Calculated properties

r2SCAN+U predicts that thallium magnesium chromium fluoride (TlMgCrF6) (Ima2, No. 46) has an average net Bader charge per Tl atom of 0.91 e, an average net Bader charge per Mg atom of 1.80 e, an average net Bader charge per Cr atom of 2.08 e and an average net Bader charge per F atom of -0.80 e.
r2SCAN+rVV10 gives C20H14CdO10 (P-1, No. 2) an average net Bader charge per Cd atom of 1.44 e, an average net Bader charge per H atom of 0.26 e, an average net Bader charge per C atom of 0.37 e and an average net Bader charge per O atom of -1.24 e.
r2SCAN+rVV10 predicts that sodium lithium indium iodide (NaLiIn2I4) (P2/m, No. 10) has an average net Bader charge per Na atom of 0.86 e, an average net Bader charge per Li atom of 0.92 e, an average net Bader charge per In atom of 0.63 e and an average net Bader charge per I atom of -0.76 e.
r2SCAN gives LaRhAu intermetallic (P21/c, No. 14) an average net Bader charge per La atom of 1.47 e, an average net Bader charge per Rh atom of -0.80 e and an average net Bader charge per Au atom of -0.66 e.
r2SCAN predicts that Hf3Zn4Ga2 intermetallic (C2/m, No. 12) has an average net Bader charge per Hf atom of 1.33 e, an average net Bader charge per Zn atom of -0.58 e and an average net Bader charge per Ga atom of -0.84 e.
r2SCAN predicts that yttrium rhodium arsenide (YRhAs) (P-62m, No. 189) has an average net Bader charge per Y atom of 1.69 e, an average net Bader charge per Rh atom of -0.65 e and an average net Bader charge per As atom of -1.04 e.
r2SCAN predicts that thallium magnesium tin fluoride (Tl4Mg3SnF12) (Im-3m, No. 229) has an average net Bader charge per Tl atom of 0.87 e, an average net Bader charge per Mg atom of 1.80 e, an average net Bader charge per Sn atom of 1.69 e and an average net Bader charge per F atom of -0.88 e.
r2SCAN predicts that Nb4GeC2S (P-6m2) has an average net Bader charge per Nb atom of 1.49 e, an average net Bader charge per Ge atom of -0.94 e, an average net Bader charge per C atom of -1.87 e and an average net Bader charge per S atom of -1.26 e.